[PET-OMat-S (machine-learned potential)] Co7Ag2Ru3 (P3m1): energy of formation = 0.22 eV/atom
[SCAN+rVV10] Mn2MgSSe2 (Imm2) (remark: not the ground state; doubtful: it includes the strain energy of another functional's geometry): energy of formation = -1.07 eV/atom
[GGA-PBEsol] CdPb2S3 (I4/mmm): energy of formation = -0.53 eV/atom
[PET-OMat-S (machine-learned potential)] ordered Si0.5Sn0.5 (Pm-3m): energy of formation = 0.49 eV/atom
[r²SCAN] Sn5S2SeTe2 (R-3m): energy of formation = -0.33 eV/atom
[PET-MAD-S 1.6 (machine-learned potential)] SnAl2GaLa2 (Ama2): energy of formation = -0.71 eV/atom
[r²SCAN] stannite copper zinc germanium sulfide: energy of formation = -0.57 eV/atom
[r2SCAN+D3(BJ)] manganese disulfide (Fmm2): energy of formation = -0.63 eV/atom; vs measured: MnS2 (hauserite, Pa-3): formation enthalpy -223.8 kJ/mol, or -0.7732 eV/atom (298.15 K)
[TM] WHf3S6Se2 (C2/m) (remark: doubtful: it includes the strain energy of another functional's geometry): energy of formation = -1.25 eV/atom
[MACE-MPA-0 (machine-learned potential)] PtIr3Rh4Mn4Si4 (P-43m): energy of formation = -0.50 eV/atom
[MACE-MPA-0 (machine-learned potential)] AgP3O8 (C2/m): energy of formation = -1.90 eV/atom
[SOGGA] Mn6CN2 (P-31m): energy of formation = -0.34 eV/atom
[GGA-PBEsol] NiCoCaSiGe (P4mm): energy of formation = -0.62 eV/atom
[rev-vdW-DF2] Mo2WNbTe8 (Pmm2): energy of formation = -0.25 eV/atom
[MS-PBEl] Pt5Cr (Cmmm) (remark: doubtful: it includes the strain energy of another functional's geometry): energy of formation = -0.24 eV/atom
[r²SCAN] HgBaSb2 (P4/nmm): energy of formation = -0.63 eV/atom
[r2SCAN+rVV10] Nb4MoGa (P4/mcc) (remark: doubtful: it includes the strain energy of another functional's geometry): energy of formation = 0.07 eV/atom
[GGA-PBEsol] TiAu8 (I4/mmm): energy of formation = -0.12 eV/atom
[optB86b-vdW] PbZnSe2 (I-42d): energy of formation = -0.47 eV/atom
[rMS-RPBEl] SnFe4C2Se (P-6m2): energy of formation = 0.27 eV/atom
[DFT-LDA] Zn3Ru2Y (P6/mmm) (remark: doubtful: it includes the strain energy of another functional's geometry): energy of formation = -0.19 eV/atom
[rVV10] Y2OS2 (P4/nmm): energy of formation = -2.74 eV/atom
[HSE] Ag5Hf (P4/mmm) (remark: doubtful: it includes the strain energy of another functional's geometry): energy of formation = 0.07 eV/atom
[SevenNet-0 (machine-learned potential)] InNi2Ce (Fm-3m): energy of formation = -0.40 eV/atom
[HSE] Al8Ru2Ni3Rh3 (P4/mmm), P4/mmm order with 50% unlike pairs (remark: doubtful: it includes the strain energy of another functional's geometry): energy of formation = -1.03 eV/atom
[SevenNet-l3i5 (machine-learned potential)] Nb3TiN3 (Immm): energy of formation = -1.08 eV/atom
[HSE] ZrSc2Pt3Zn3 (Amm2): energy of formation = -0.98 eV/atom
[r²SCAN] Co2Sr2CP2 (C2/m): energy of formation = -0.64 eV/atom
[rev-vdW-DF2] HfVSn3S10 (P3m1): energy of formation = -0.81 eV/atom
[GGA-PBEsol] ZnMo2C (R3m): energy of formation = -0.08 eV/atom
[PET-OMat-S (machine-learned potential)] Mo2NbTe6 (C2/m) (remark: doubtful: it includes the strain energy of another functional's geometry): energy of formation = -0.28 eV/atom
[RPA@PBEsol] AlCuCo2 (P4/mmm) (remark: doubtful: it includes the strain energy of another functional's geometry): energy of formation = -0.11 eV/atom